Cs2PdHgICl5 (I4mm)
functional: SevenNet-0 (machine-learned potential)
frequency of the highest optical mode at Γ in the computed cell: 284.7 cm^-1

V (Im-3m), Mn substituting for V, 1 in 32
functional: PET-OMat-S (machine-learned potential)
substitutional energy: -0.71 eV

TaMoSeS3, nanosheet
functional: PBEsol
remark: doubtful
workfunction: 5.93 eV

InGa3Se3S (P3m1, trigonal), neutral sulfur interstitial (S_i), supercell of 32 atoms
functional: rev-vdW-DF2
calculated occupied-unoccupied gap: 0.602 eV

WVSe2Te2 (P-6m2, hexagonal), antimony at the tellurium position (Sb_Te), substitution level 1/8
functional: rVV10
a: 3.443 Å
unit-cell parameter c: 13.79 Å
mean dopant-site bond length (CN = 3): 2.805 Å
relative change in mean atomic volume: -0.894 %

GaN(10-10) slab, thickness t = 11.2 Å
functional: PET-OMAD-S (machine-learned potential)
surface energy σ: 1.72 J m-2

2H-VS2, nanosheet, 2 monolayers
functional: LDA (VWN)
magnetic moment: 0.07 μB per atom

TlSe-type TlInSe2, zinc at the indium position (Zn_In), substitution level 1/8
functional: SevenNet-l3i5 (machine-learned potential)
substitutional energy: 0.41 eV

Al2O3 (R-3, rhombohedral), cadmium at the aluminum position (Cd_Al) (site 2 of 3), substitution level 1/16
functional: PBE
a: 4.888 Å
unit-cell parameter c: 14.09 Å
mean dopant-site bond length (CN = 6): 2.178 Å
relative change in mean atomic volume: 5.527 %

Pb2ZrTiO6 (Pmm2, orthorhombic), neutral titanium antisite on the lead site (Ti_Pb), supercell of 30 atoms
functional: HSEsol
calculated largest spacing between adjacent energy levels near the Fermi level: 1.611 eV
calculated occupied-unoccupied gap: 1.191 eV
total spin magnetic moment of the cell: 2 μB
max. atomic spin moment ms: 0.754 μB

GaS (P-6m2, hexagonal), nanosheet, 2 monolayers
functional: HSE06@PBE
ionization potential (IP): 6.43 eV
measured: GaS (P63/mmc): ionisation energy = 6.5 eV

La4Se3O4 (Amm2, orthorhombic), antimony at the selenium position (Sb_Se) (13-fold site), substitution level 1/9
functional: PW91
remark: doubtful
total spin magnetic moment of the cell: 0.333 μB
max. atomic spin moment ms: 0.117 μB

CsKF2 (P4/mmm)
functional: PBE+D3
calculated minimum direct band gap: 5.159 eV

CeIr2Si2 (I4/mmm, tetragonal)
functional: PBEsol
remark: doubtful
electronic density of states near the Fermi level (within about 0.2 eV): 0.969 states/eV per atom

PtNiGe2(0 1 0) slab (Pmn21, orthorhombic), thickness t = 16.7 Å
functional: PBE
workfunction: 4.63 eV

Ti2SnSiO8 (I-4m2, tetragonal)
functional: PBE+U+D3(BJ)-ATM
volume: 11.0 Å^3/atom

MgCdCaO3 (C2/m, monoclinic)
functional: PBEsol
GH: 33.42 GPa
E_VRH: 90.81 GPa
frequency of the highest optical mode at Γ in the computed cell: 537.2 cm^-1
Poisson's ratio (Voigt–Reuss–Hill average): 0.359
longitudinal sound speed in the polycrystalline material: 5.856 km s⁻¹
transverse acoustic velocity vT in polycrystalline form: 2.749 km s⁻¹

YAlN2(11-20) slab (P3m1, trigonal), thickness t = 8.6 Å
functional: PBE
conduction band minimum below the vacuum level: 1.90 eV

GeCSi10 (Cm, monoclinic)
functional: PET-OMAD-S (machine-learned potential)
K0: 95 GPa

InGaAl2N4 (Pm, monoclinic), magnesium at the aluminum position (Mg_Al) (site 2 of 2), substitution level 1/8
functional: rSCAN
remark: doubtful: it includes the strain energy of another functional's geometry
substitutional energy: 2.78 eV

SnSi2 (Cm), In substituting for Sn (site 3 of 4), 1 in 12
functional: PBEsol
a: 15.20 Å
lattice parameter b: 4.048 Å
unit-cell parameter c: 9.840 Å
mean dopant-site bond length (CN = 4): 2.599 Å
relative change in mean atomic volume: -0.177 %

ordered Sn0.125Si0.875 (P3m1, trigonal), neutral tin vacancy (V_Sn), supercell of 32 atoms
functional: PBEsol
average outward displacement of the defect's nearest neighbors: -0.587 Å
max. displacement of host atoms: 0.727 Å

orthorhombic NiSi(1 0 0) slab (Pnma, orthorhombic), thickness t = 5.1 Å
functional: PBEsol
workfunction: 4.96 eV
measured: NiSi (Pnma): work function = 4.82 eV

BiSb5Te6 (P3m1, trigonal)
functional: PBE+D3
calculated occupied-unoccupied gap: 0.048 eV

ordered TaAs0.5P0.5(0 1 0) slab (Imm2, orthorhombic), thickness t = 5.1 Å
functional: PBEsol
workfunction: 4.59 eV

TaInS2 (P3m1, trigonal), bromine at the sulfur position (Br_S), substitution level 1/18
functional: LDA
electronic density of states near the Fermi level (within about 0.4 eV): 0.332 states/eV per atom

ordered Sc0.5Ga0.5N(11-20) slab (P3m1, trigonal), thickness t = 10.1 Å
functional: LAK
ionization potential (IP): 4.52 eV

Ti3VO8 (Cmmm, orthorhombic)
functional: r2SCAN
remark: doubtful
electronic density of states near the Fermi level (within about 0.4 eV): 0.158 states/eV per atom

rocksalt ZrN, neutral nitrogen vacancy (V_N), 54-atom host supercell, N-rich regime
functional: PET-OMAD-S (machine-learned potential)
defect formation energy: 3.15 eV

PtSSe (P2/m, monoclinic), antimony at the selenium position (Sb_Se), Sb doping level: 25%
functional: r2SCAN
electronic density of states near the Fermi level (within about 0.4 eV): 0.206 states/eV per atom

Zr5CN4 (C2/m), (100) surface, 14.0 Å film
functional: PBEsol
mean distance to the closest neighbouring atom: 2.200 Å
separation of the film's two opposite outermost atomic planes: 12.72 Å
minimum interatomic distance: 2.044 Å

Heusler LiIrGa2, tin at the gallium position (Sn_Ga), substitution level 1/16
functional: SCAN
electronic density of states near the Fermi level (within about 0.4 eV): 0.365 states/eV per atom